Simulation summary

ZnTlAlSeTe3 (P1) by HSE06 → volume 31.3 Å³/atom
MgSn4Se5 (R-3m, no. 166) by HSE06 → volume 26.0 Å³/atom